Task: estimate the r2SCAN result for intermetallic Hf4ZrMo in C2/m.
Answer: shortest Hf–Mo distance 2.76 Å and shortest Hf–Zr distance 3.07 Å

Task: estimate the r2SCAN result for Li4Sc3SbS8 in R-3m.
Answer: shortest Sc–S distance 2.60 Å, shortest Li–S distance 2.62 Å and shortest Sb–S distance 2.68 Å

Q: What does r2SCAN give for ScPd6Bi in P4/mmm?
A: The smallest palladium–palladium separation d_min is 2.80 Å, the shortest Sc–Pd distance is 2.80 Å and the shortest Pd–Bi distance is 2.85 Å.

Q: What does r2SCAN give for rubidium potassium plutonium oxide (Rb2KPuO5) in Immm?
A: The shortest Pu–O distance is 1.93 Å, the shortest Rb–O distance is 2.81 Å and the shortest K–O distance is 3.09 Å.

Task: estimate the r2SCAN+rVV10 result for AgPI3 in P-1.
Answer: smallest phosphorus–phosphorus separation d_min 2.25 Å, shortest P–I distance 2.46 Å and shortest Ag–I distance 2.81 Å

Q: What does r2SCAN give for Nb5SiAs2 in I4/mcm?
A: The smallest niobium–niobium separation d_min is 2.56 Å, the smallest silicon–silicon separation d_min is 2.56 Å, the shortest Nb–Si distance is 2.65 Å and the shortest Nb–As distance is 2.66 Å.

Q: What does r2SCAN give for europium iridium indium germanide (EuIr4In2Ge4) in I-42m?
A: The shortest Ir–Ge distance is 2.37 Å, the shortest Ir–In distance is 2.76 Å and the shortest Eu–Ge distance is 3.21 Å.

Task: estimate the r2SCAN result for Mg8IrPd2 in Immm.
Answer: shortest Mg–Pd distance 2.76 Å and shortest Mg–Ir distance 2.79 Å

Task: estimate the r2SCAN result for RbLuP2S6 in P-1.
Answer: shortest P–S distance 2.00 Å, shortest Lu–S distance 2.72 Å and shortest Rb–S distance 3.22 Å

Q: What does r2SCAN+rVV10 give for C24H14O4 in P-1?
A: The shortest C–H distance is 1.08 Å, the shortest C–O distance is 1.21 Å and the smallest carbon–carbon separation d_min is 1.39 Å.

Q: What does r2SCAN give for Sr3Ni2Ga3 in Cmcm?
A: The shortest Ni–Ga distance is 2.44 Å, the shortest Sr–Ga distance is 3.11 Å and the shortest Sr–Ni distance is 3.19 Å.

Task: estimate the r2SCAN result for intermetallic Y2FeNi2 in Immm.
Answer: shortest Fe–Ni distance 2.40 Å and shortest Y–Ni distance 2.89 Å

Q: What does r2SCAN give for V4CuAlC2 in P-6m2?
A: The shortest V–C distance is 1.99 Å, the shortest V–Cu distance is 2.64 Å and the shortest V–Al distance is 2.73 Å.

Q: What does r2SCAN give for Y4FeZn in C2/c?
A: The shortest Y–Fe distance is 2.78 Å and the shortest Y–Zn distance is 3.04 Å.

Q: What does r2SCAN give for uranium vanadium phosphide (UVP) in Pnma?
A: The shortest V–P distance is 2.42 Å and the smallest uranium–uranium separation d_min is 2.60 Å.

Q: What does r2SCAN give for Cs2MgPd3F12 in R-3m?
A: The shortest Mg–F distance is 1.97 Å, the shortest Pd–F distance is 2.00 Å and the shortest Cs–F distance is 3.21 Å.